Calculated properties

Crystal & Case & Theory & Remark & E$_{B}$(Ge 3d5/2) (adsorbate-free surface E$_{vac}$ = 0, calibrated to one experimental line) [eV] & Ge 3d5/2 BE shift from the substrate signal [eV] & Initial-state component of the Ge 3d5/2 binding energy shift with respect to the substrate line [eV] & Final-state relaxation term in BE(Ge 3d5/2) − BE(substrate Ge 3d5/2) [eV] \\
\hline
p(2×2) asymmetric-dimer reconstruction of clean Ge(100) & surface Ge atom (bonded to 3 Ge, and to Cl of the adsorbate; 0.6 Å below the adsorbate-free surface's top heavy atom; one of 2 alike) beside the adsorbed product of the step ZrCl4 → ZrCl3* + Cl*, surface concentration Γ = 0.78 nm⁻² & r²SCAN ΔSCF on r²SCAN+rVV10 geometries & its lab check passed, but had no case like this; a 3p hole stands in for the 3d one; the product may have lower forms & 34.23 & 0.43 & 0.34 & 0.09 \\